Computed values

compound, system, theory, formation energy E_f [eV]
2H-aluminum nitride, "neutral interstitial Al, in the aluminum-rich limit, using a cell of 48 atoms", PET-OMat-S (machine-learned potential), 8.3